First-principles data

Calculations on In2NAs (Pmn21, orthorhombic) (+3.6% biaxial strain in the (001) plane, other dimensions held) with MACE-MPA-0 (machine-learned potential) yield a lowest zone-center optical phonon frequency (negative if imaginary) of 50.68 cm^-1.

Calculations on LuSiGeNbO8 (I-4m2, tetragonal) with MACE-MPA-0 (machine-learned potential) yield a lowest zone-center optical phonon frequency (negative if imaginary) of 120.4 cm^-1.